DFT results

crystal & system & method & remark & total in-plane IR intensity per cell (both components added) [km/mol] \\
\hline
amorphous SiO$_{2}$ surface with 4.1 OH groups per nm² & band of the Si-O stretch of O bonded to Hf and Si (the higher in wavenumber of 2 such; one mode per cell) at the reacting site before the step O-H* + (O)2Hf(C5H5)(NMe2)* → (O)3Hf(C5H5)* + HNMe2 (earlier: HfCp(NMe2)3 binds at O-H and loses NMe2 as HNMe2, then the grafted group loses NMe2 as HNMe2 to another O-H), 1.5 nm² supercell & PBEsol & not checked against measurements; one small patch, and a learned potential made the glass; rough, from few k-points & 64 \\